Within r²SCAN, the (110) facet of ordered TiIn0.5Ga0.5 (space group P4/mmm) (6.1-Å-thick slab) is found to have a work function of 4.17 eV.
Within LDA, the (110) facet of Al4AgNi3 (space group P4/mmm) (10.2-Å-thick slab) is found to have a work function of 4.79 eV.
The (101) facet of SnGaMg4 (space group P4/mmm) (11.4-Å-thick slab) was studied in GGA-PBEsol (remark: doubtful), where its density of states within about 0.2 eV of the Fermi level equals 0.482 states/eV per atom.
ZrHfCTe (space group P-3m1) was studied in GGA-PBEsol, where its bulk modulus equals 152 GPa.
A neutral S vacancy (site 2 of 3) in NbW3S3Se5 (space group Pm) (24-atom cell) was studied in rVV10, where its density of states within about 0.4 eV of the Fermi level equals 0.367 states/eV per atom.
Within vdW-DF, the (010) facet of Sc5YP6 (space group C2/m) (5.6-Å-thick slab) is found to have a work function of 4.05 eV.
A neutral Sn-on-Sc antisite in ScNiSn (space group P-62m) (27-atom cell) was studied in GGA-PBEsol, where its density of states within about 0.4 eV of the Fermi level equals 0.407 states/eV per atom.
Cu_Mn (site 3 of 3) in RhMn3La2P4 (space group P-4m2) (1-in-9 replacement) was studied in HSE (remark: doubtful: the cells may be in different spin or electronic states, so their differences needn't come from the stated change), where its density of states within about 0.4 eV of the Fermi level equals 0.340 states/eV per atom and its net spin moment of the cell equals 34.81 μB.
MgSr2Ba6 (space group Cm) was studied in AM05 (remark: doubtful: it includes the strain energy of another functional's geometry), where its energy of formation equals 0.07 eV per atom.
Within PBEsol+DMFT, Co3Nb (space group Fmmm) is found to have a largest lasting moment of a d shell in the paramagnet of 0.465 μB, a largest instantaneous moment of a d shell of 1.733 μB and a mass enhancement of the quasiparticles of 1.721.
PuCaO4 (space group R-3m) was studied in PBEsol+U (remark: doubtful), where its density of states within about 0.4 eV of the Fermi level equals 0.044 states/eV per atom and its spin polarisation near the Fermi level equals 99.35 %.
The (010) facet of cotunnite-type EuCl2 (8.8-Å-thick slab) was studied in HSE, where its ionization potential equals 5.50 eV.
Within PET-OMat-S (machine-learned potential), Fe_Ru (next to 2 Al, 2 Rh, 4 Ru and 6 Ti) in Al2RhRu3Ti2 (space group Pmm2) (1-in-12 replacement) is found to have a substitution energy of 0.70 eV.
Within r²SCAN, the (100) facet of Zr3Se2 (space group I4/mmm) (3.7-Å-thick slab) is found to have a work function of 3.37 eV.
Within HSE, the (10-11) surface of D019 Ti3Sn (space group P63/mmc) (6.9 Å film) is found to have a calculated band gap of 0.00 eV.
Within PBEsol+DMFT, VBa2O4 (space group Fmmm) is found to have a largest lasting moment of a d shell in the paramagnet of 0.943 μB, a largest instantaneous moment of a d shell of 1.565 μB and a mass enhancement of the quasiparticles of 6.390.